Computed values

Q: What does r²SCAN give for Ni8GeSi3 in Pm?
A: The calculated bandgap energy is 0.0 eV.